Computed values

one V atom on free-standing monolayer 1H-MoSe2 with O in place of one Se of the upper face, where it lands from below
functional: r2SCAN+rVV10
remark: this method missed its lab check
height above the mid-plane of the sheet: -2.97 Å

one Re atom on free-standing monolayer 1H-MoSe2 with O in place of one Se of the upper face, where it lands from above
functional: r2SCAN+rVV10
remark: this method missed its lab check
height above the mid-plane of the sheet: 1.99 Å

one Hf atom on free-standing monolayer 1H-WSe2 with O in place of one Se of the upper face, at the transition state for passing through
functional: r2SCAN+rVV10
remark: the top is a crossing of two electronic states; the highest hop lies on one face, not in the crossing
height above the mid-plane of the sheet: -3.25 Å
Bader charge of Hf: 1.09 e
shortest Hf–Se distance d_min: 2.50 Å
shortest Hf–W distance d_min: 3.26 Å
distortion energy of the sheet: 1.09 eV

Ca single atom + V_Se(top) in free-standing 1T-HfSe₂ monolayer, at the first-order saddle point of the penetration path
functional: r2SCAN+rVV10
height above the mid-plane of the sheet: -0.07 Å
Bader charge of Ca: 1.39 e
shortest Ca–Se distance d_min: 2.60 Å
shortest Ca–Hf distance d_min: 3.05 Å
distortion energy of the sheet: 3.89 eV

one O atom on freestanding h-BN monolayer with a Stone–Thrower–Wales defect, landing site on approach from the upper side, the relaxed defect's two faces being inequivalent
functional: r2SCAN+rVV10
remark: the atom heals the defect
height above the sheet's mid-plane: 1.30 Å
Bader charge on O: -1.60 e
magnetic moment of O inside the projector-augmented-wave sphere: 0.00 μB
distance from the guest O to the nearest B atom in the sheet: 1.37 Å
maximum atomic displacement Δr_max within the membrane: 1.69 Å
magnetic moment from the integrated net spin density: 0.00 μB

Sc/h-BN free-standing monolayer with a pentagon-heptagon grain boundary, tilt angle 21.8°, homoelemental N-N bonds (one Sc atom), at the first-order saddle point of the penetration path
functional: r2SCAN+rVV10
remark: the highest hop lies on one face, not in the crossing
height above the mid-plane of the sheet: 2.07 Å
Bader charge of Sc: 0.48 e
local magnetic moment on the Sc atom from Hirshfeld partitioning: 2.21 μB
spin moment of the whole cell (N↑ − N↓): 3 μB
shortest Sc–N distance d_min: 2.44 Å
shortest Sc–B distance d_min: 2.65 Å

one hydrogen atom on free-standing single-layer hexagonal BN containing a single nitrogen vacancy, where it lands from below, the relaxed defect's two sides differing and one being called the upper
functional: r2SCAN+rVV10
height above the sheet's mid-plane: -1.47 Å
Bader charge on H: -0.64 e
magnetic moment of H inside the projector-augmented-wave sphere: 0.00 μB
distance from the guest H to the nearest B atom in the sheet: 1.20 Å
maximum atomic displacement Δr_max within the membrane: 1.04 Å
magnetic moment from the integrated net spin density: 0.00 μB

Zr single atom + V_S(top) in free-standing 1T-ZrS₂ monolayer, adsorbed from below
functional: r2SCAN+rVV10
remark: this method missed its lab check
height above the mid-plane of the sheet: -2.25 Å

one V atom on a substrate-free 1T-SnS₂ single layer with an isolated S vacancy in the upper atomic plane of S, at its most stable site
functional: r2SCAN+rVV10
remark: a lower state that displaces an atom of the sheet isn't counted
height above the mid-plane of the sheet: -1.18 Å
local magnetic moment on the V atom from Hirshfeld partitioning: 0.61 μB
spin moment of the whole cell (N↑ − N↓): 1 μB
shortest V–Sn distance d_min: 2.66 Å

single Hf atom on Te-deficient freestanding monolayer 1H-MoTe₂, one Te atom removed from the top surface, adsorbed from below
functional: r2SCAN+rVV10
remark: this method missed its lab check
height above the mid-plane of the sheet: -1.43 Å